Computed values

We ran DFT-PBE on the (110) surface plane of Al2CuRu in #123 (4.3 Å thick film) and found that its mean distance to the nearest neighbour is 2.568 Å, its distance between the film's outermost nuclei is 2.405 Å and its shortest distance between two atoms is 2.547 Å. When the (001) surface plane of rutile IrO2 (4.8 Å thick film) is calculated with DFT-PBE, the mean distance to the nearest neighbour is 1.912 Å, the distance between the film's outermost nuclei is 3.104 Å and the shortest distance between two atoms is 1.884 Å. We ran DFT (LDA) on the (100) surface of rutile VO2 in P42/mnm (6.8 Å film) and found that its mean distance to the nearest neighbour is 1.800 Å, its distance between the film's outermost nuclei is 6.476 Å and its shortest distance between two atoms is 1.755 Å. When the (110) surface plane of B1 ZrC (8.3 Å thick film) is calculated with DFT-PBEsol, the mean distance to the nearest neighbour is 2.254 Å, the distance between the film's outermost nuclei is 6.451 Å and the shortest distance between two atoms is 2.200 Å.